compound & symmetry & case & theory & result \\
\hline
CsLiBr$_{2}$ & P4/nmm & - & r2SCAN+rVV10 shifted to the HSE06 gap & long-wavelength limit of the optical refractive index n$_{∞}$ 1.71; ε$_{inf}$ 2.91; refractive index n (λ = 589 nm) 1.73; zero-frequency electronic birefringence Δn(0) 0.010; refractive-index anisotropy at 589 nm 0.011; Abbe number V$_{d}$ 39 \\
C$_{2}$H$_{5}$Cl$_{3}$O & Pca2$_{1}$ & - & r2SCAN+rVV10 & effective hole mass along the crystallographic c axis 17 m_0; hole effective mass along b 41 m_0 \\
Rb2PaO4 & I4/mmm & - & r²SCAN & spectral reflectance R(λ) at 450 nm 13 %; spectral reflectance R(λ) at 550 nm 17 %; spectral reflectance R(λ) at 633 nm 12 %; spectral reflectance R(λ) at 650 nm 12 % \\
Ca$_{3}$LaAs$_{3}$ & P2$_{1}$3 & - & r2SCAN+rVV10 & average Bader volume of Ca 14.6 Å^3; average Bader volume of La 23.2 Å^3; average Bader volume of As 38.5 Å^3 \\
Y$_{2}$AgZnAs$_{2}$O$_{2}$ & P-4m2 & - & r²SCAN & V$_{zz}$(Y) 7.76 ×10²¹ V/m²; asymmetry parameter η of the Y EFG tensor 0.03; V$_{zz}$(Ag) -1.33 ×10²¹ V/m²; asymmetry parameter η of the Ag EFG tensor 0.00; V$_{zz}$(Zn) -0.37 ×10²¹ V/m²; asymmetry parameter η of the Zn EFG tensor 0.00 \\
Tb$_{3}$Ru$_{2}$Ge$_{3}$ & Cmcm & 99Ru Mössbauer spectrum & r²SCAN & Ru Mössbauer isomer shift with respect to ruthenium metal -0.39 mm/s; Ru Mössbauer quadrupole coupling constant e²qQ -0.44 mm/s; V$_{zz}$(Ru) -5.72 ×10²¹ V/m²; asymmetry parameter η of the Ru EFG tensor 0.49 \\
HgIn$_{4}$I$_{2}$Cl$_{2}$ & C2/m & - & r2SCAN + spin-orbit coupling & electronic band gap at the r2SCAN+SOC level 0.09 eV \\
Sr$_{2}$RhSn$_{2}$ & C2/m & - & r²SCAN & V$_{zz}$(Rh) 5.63 ×10²¹ V/m²; asymmetry parameter η of the Rh EFG tensor 0.18 \\